Q: What does MS-B86bl give for the (11-20) face of TiLiCsF$_{6}$ (space group P312, #149) (10.6 Å thick film)?
A: The conduction band minimum below the vacuum level is 3.72 eV.

Task: estimate the GGA-PBEsol result for the (010) face of Zn$_{2}$Ba$_{2}$PAsO (space group Cm, #8) (8.1 Å thick film).
Answer: conduction band minimum below the vacuum level 2.72 eV

Q: What does DFT-LDA give for the (110) surface of CdZnS2 (space group I-42d) (7.9 Å film)?
A: The conduction band minimum below the vacuum level is 4.40 eV.

Task: estimate the r2SCAN+D4 result for a sheet of InGaSSe (space group Cm) (2 layers) (remark: doubtful).
Answer: conduction band minimum below the vacuum level 3.76 eV

Q: What does DFT-LDA give for a free-standing 2D crystal of MoSeTe (space group P6$_{3}$mc, #186) (2 ML) (remark: doubtful)?
A: The conduction band minimum below the vacuum level is 4.98 eV.

Q: What does GGA-PBEsol give for the (11-20) face of K$_{6}$AsBi (space group P-6m2, #187) (11.9 Å thick film)?
A: The conduction band minimum below the vacuum level is 2.45 eV.

Task: estimate the HLE17 result for a free-standing 2D crystal of AlCoCl$_{6}$ (space group C2, #5) (2 ML).
Answer: conduction band minimum below the vacuum level 7.38 eV

Q: What does GGA-PBEsol give for the (010) face of TiZrThO$_{6}$ (space group Cm, #8) (7.8 Å thick film)?
A: The conduction band minimum below the vacuum level is 2.88 eV.

Q: What does HISS give for the (001) face of AuKS$_{3}$ (space group C2/c, #15) (13.8 Å thick film)?
A: The conduction band minimum below the vacuum level is 2.47 eV.

Q: What does HSE06 hybrid DFT give for the (110) face of calcium silicon nitride (CaSiN$_{2}$) (space group I-42d, #122) (7.4 Å thick film)?
A: The conduction band minimum below the vacuum level is 1.37 eV.

Task: estimate the DFT-LDA result for a free-standing 2D crystal of Y$_{2}$GeCl$_{2}$ (space group R-3m, #166) (3 ML).
Answer: conduction band minimum below the vacuum level 4.52 eV

Task: estimate the DFT-LDA result for the (100) surface of Al5P2As3 (space group C2) (8.8 Å film).
Answer: conduction band minimum below the vacuum level 4.62 eV

Q: What does GGA-PBEsol give for the (110) face of strontium pyrotantalate (Sr$_{2}$Ta$_{2}$O$_{7}$) (space group C2/m, #12) (5.6 Å thick film)?
A: The conduction band minimum below the vacuum level is 2.60 eV.

Q: What does r2SCAN+SOC give for the (010) face of wurtzite-stannite ZnAg$_{2}$SiS$_{4}$ (13.8 Å thick film)?
A: The conduction band minimum below the vacuum level is 3.47 eV.

Task: estimate the MS2 result for the (11-20) face of BaLiP (space group P6$_{3}$/mmc, #194) (11.2 Å thick film).
Answer: conduction band minimum below the vacuum level 2.06 eV

Q: What does r2SCAN meta-GGA give for the (010) face of InHgCuTe$_{3}$ (space group Cm, #8) (11.1 Å thick film)?
A: The conduction band minimum below the vacuum level is 4.05 eV.

Q: What does r2SCAN+D3(BJ)+SOC give for the (110) surface of SnGe3 (space group I-42d) (10.4 Å film, hydrogen-capped)?
A: The conduction band minimum below the vacuum level is 3.64 eV.

Task: estimate the r2SCAN meta-GGA result for the (11-20) face of Zn$_{4}$S$_{3}$Te (space group R3m, #160) (7.8 Å thick film).
Answer: conduction band minimum below the vacuum level 3.35 eV

Task: estimate the rev-vdW-DF2 result for the (11-20) surface of LiAuH2 (space group R-3m) (11.0 Å film) (remark: doubtful: the k-points may have missed a band edge, or a crossing of bands).
Answer: conduction band minimum below the vacuum level 4.12 eV

Task: estimate the LDA+U result for a sheet of V2O5 (space group P21/c) (2 layers).
Answer: conduction band minimum below the vacuum level 6.28 eV
As measured, V2O5 (Pmmn) has an electron affinity of 6.46 eV.

Task: estimate the BLYP result for a neutral Se vacancy (next to 1 Al) in a sheet of InAlSe3 (45-atom cell) (remark: doubtful).
Answer: conduction band minimum below the vacuum level 4.45 eV

Q: What does HSE06 hybrid DFT give for the (010) surface of Tl3ClBr2 (space group Immm) (13.0 Å film)?
A: The conduction band minimum below the vacuum level is 2.35 eV.

Task: estimate the HSE06 hybrid DFT result for the (10-11) surface of corundum-type V2O3 (space group R-3c) (7.9 Å film) (remark: doubtful).
Answer: conduction band minimum below the vacuum level 3.67 eV

Q: What does HSE06 hybrid DFT give for the (11-20) face of Zn$_{5}$S$_{2}$SeTe$_{2}$ (space group R3m, #160) (8.1 Å thick film)?
A: The conduction band minimum below the vacuum level is 3.21 eV.

Task: estimate the HSE06 hybrid DFT result for the (10-11) face of RaAs$_{2}$O$_{6}$ (space group P-31m, #162) (7.0 Å thick film).
Answer: conduction band minimum below the vacuum level 1.97 eV

Q: What does HISS give for the (110) face of TlRbS (space group C2/m, #12) (16.8 Å thick film)?
A: The conduction band minimum below the vacuum level is 2.08 eV.

Q: What does DFT-LDA give for the (010) face of AlInSe$_{2}$ (space group Cc, #9) (4.3 Å thick film)?
A: The conduction band minimum below the vacuum level is 3.60 eV.

Task: estimate the BEEF-vdW result for the (100) face of BaLi$_{2}$GeO$_{4}$ (space group I-42m, #121) (5.4 Å thick film).
Answer: conduction band minimum below the vacuum level 3.10 eV

Q: What does vdW-DF give for the (11-20) face of Cd$_{5}$S$_{4}$Se (space group R-3m, #166) (7.7 Å thick film)?
A: The conduction band minimum below the vacuum level is 4.84 eV.

Q: What does r2SCAN meta-GGA give for the (010) face of CaP$_{4}$ (space group P2$_{1}$/c, #14) (5.2 Å thick film)?
A: The conduction band minimum below the vacuum level is 4.60 eV.

Q: What does HSE06 hybrid DFT give for the (11-20) face of EuRbS$_{2}$ (space group R-3m, #166) (4.1 Å thick film)?
A: The conduction band minimum below the vacuum level is 3.91 eV.

Q: What does HISS give for the (010) face of K$_{2}$S$_{2}$O$_{5}$ (space group P2$_{1}$/m, #11) (12.3 Å thick film)?
A: The conduction band minimum below the vacuum level is 1.70 eV.